Computed values

monoclinic KI<sub>5</sub>O<sub>13</sub> in C2 by DFT-PBEsol -> pressure derivative of the average refractive index (dn/dP) 57.53 10⁻³ per GPa, max. stress optical coefficient (SOC) 51.35 per TPa, highest AO figure of merit for longitudinal acoustic waves 125.65 10⁻¹⁵ s³/kg, max. Brillouin FOM (n⁷p²/ρv) 1954.2 10⁻⁹ m² s/kg
orthorhombic AlNaCs<sub>2</sub>As<sub>2</sub> in Ibam by r2SCAN+rVV10 -> pressure derivative of the average refractive index (dn/dP) 16.27 10⁻³ per GPa, max. stress optical coefficient (SOC) 20.69 per TPa, highest AO figure of merit for longitudinal acoustic waves 27 10⁻¹⁵ s³/kg, max. Brillouin FOM (n⁷p²/ρv) 436.5 10⁻⁹ m² s/kg
rhombohedral Ca<sub>2</sub>AsCl in R-3m by r2SCAN+rVV10 -> pressure derivative of the average refractive index (dn/dP) 23.82 10⁻³ per GPa, max. stress optical coefficient (SOC) 12.7 per TPa, highest AO figure of merit for longitudinal acoustic waves 29.87 10⁻¹⁵ s³/kg, max. Brillouin FOM (n⁷p²/ρv) 894 10⁻⁹ m² s/kg
orthorhombic RbF<sub>3</sub> in Pnnm by r2SCAN+rVV10 -> pressure derivative of the average refractive index (dn/dP) 36.35 10⁻³ per GPa, max. stress optical coefficient (SOC) 86.57 per TPa, highest AO figure of merit for longitudinal acoustic waves 106.1 10⁻¹⁵ s³/kg, max. Brillouin FOM (n⁷p²/ρv) 742.4 10⁻⁹ m² s/kg